Simulation summary

| Formula | Symmetry | Functional | Remark | Ordinary Hall effect (OHE) coefficient in a weak a-axis magnetic field at 295 K (negative for electrons) [×10⁻¹⁰ m³/C] | Ordinary Hall resistivity per unit field ρ_H/B at 295 K for weak B along c (negative for electron-like conduction) [×10⁻¹⁰ m³/C] | Direction-averaged initial slope dρ_H/dB of the ordinary Hall resistivity at 295 K (negative if electron-like) [×10⁻¹⁰ m³/C] | 295 K Hall mobility calculated from directional means (phonon scattering only) [cm²/(V s)] |
|---|---|---|---|---|---|---|---|
| Cu3Sn | P6_3/mmc | r2SCAN + Boltzmann transport with electron-phonon scattering | this method missed its lab check on Hall coefficients for a constant mean free path | 0.797 | 1.11 | 0.902 | 13 |